First-principles data

Rb2TaNiS4 [Fddd, orthorhombic] | r2SCAN+rVV10 shifted to the HSE06 gap | refractive index at 589 nm for light polarized along a 2.33 | n_b(589 nm) 2.11 | refractive index along the c axis at 589 nm 2.02
Sc6CuAu5 [Cmmm, orthorhombic] | r²SCAN | Sc 3d partial density of states at the Fermi level per eV per Sc atom 0.77 | Cu 3d partial density of states at the Fermi level per eV per Cu atom 0.13 | Au 5d partial density of states at the Fermi level per eV per Au atom 0.086
Y8Ru3Au2 [Cmmm, orthorhombic] | r²SCAN | interband contribution to ε_2 at 3 eV 8.1 | interband contribution to ε_2 at 5 eV 7.7
Fr2LiSmI6 [Fm-3m, cubic] | r2SCAN+rVV10 | VB1–VB2 splitting 0.00 eV
ZnMnGa4Se8 [P-4, tetragonal] | r2SCAN+rVV10 | mean Zn Bader volume 14.8 Å^3 | mean Mn Bader volume 15.1 Å^3 | mean Ga Bader volume 14.5 Å^3 | mean Se Bader volume 31.3 Å^3
KAgAu2F8 [I-4] | HSE | theoretical minimum direct band gap 3.16 eV | theoretical E_gap with SO coupling 3.07 eV | theoretical spin-orbit-corrected direct band-gap energy 3.16 eV
Ca2IrCu3Sn4 [P-4m2, tetragonal] | r²SCAN | σ_abs/V for a small spherical nanoparticle in water at λ = 400–700 nm 23 μm²/μm³ | σ_abs/V for a small spherical nanoparticle in water at λ = 700–1350 nm 4.4 μm²/μm³
Na4BiPu3S8 [R-3m] | r²SCAN | magnetization M 0.94 μB per atom
C13H13N [P21] | r2SCAN+rVV10 shifted to the HSE06 gap | refractive index n at 30° from [100] (λ = 589 nm) 1.62 | n_b(589 nm) 1.90 | refractive index n for 589 nm light polarised at 41° to the c axis 2.17
BaPd2Si [Pnma, orthorhombic] | r²SCAN | mean Ba Bader volume 26.9 Å^3 | mean Pd Bader volume 25.8 Å^3 | mean Si Bader volume 14.5 Å^3
Sr2Pd6In [C2/m, monoclinic] | r²SCAN | real part of the dielectric constant at a wavelength of 633 nm -2.8 | imaginary part of the dielectric function at 633 nm 16
C13H18N4S [P-1] | r2SCAN+rVV10 | electron effective mass at 23° from [1−10] 9.1 m₀
Mg2SbN [R-3m, rhombohedral] | r²SCAN | Sb 5s partial density of states at the Fermi level per eV per Sb atom 0.035 | Sb 5p partial density of states at the Fermi level per eV per Sb atom 0.33 | N 2p partial density of states at the Fermi level per eV per N atom 0.016
Sr3Ga3Al8 [Immm, orthorhombic] | r²SCAN | D(E_F) 0.34 per eV per atom
LiBaYCl6 [P-31c, trigonal] | r2SCAN+rVV10 | hole effective mass in the ab plane 13 m₀ | hole effective mass along c 4.8 m₀
RhPdSn [Pnma, orthorhombic] | r²SCAN | zz component of the Rh electric-field-gradient tensor in its principal axis system 3.29 ×10²¹ V/m² | rhodium electric field gradient (EFG) asymmetry parameter 0.02 | zz component of the Pd electric-field-gradient tensor in its principal axis system -4.25 ×10²¹ V/m² | palladium electric field gradient (EFG) asymmetry parameter 0.51 | absolute value of eQV_zz/h at the palladium nucleus 67.8 MHz | highest Pd NQR frequency 19.4 MHz